| compound | system | method | remark | apparent carrier conc. n_Hall at 295 K (from magnitude of avg. R_H) [×10²² cm⁻³] | Hall-effect mobility at 295 K per nm of carrier mean free path [cm2/V·s] |
|---|---|---|---|---|---|
| NiAs-type NbS | r2SCAN structure | HSE06 + Boltzmann transport with a constant mean free path | the same calculation in r2SCAN missed its lab check; the lattice has imaginary phonons at 295 K in one or more functionals | 4.11 | 1.92 |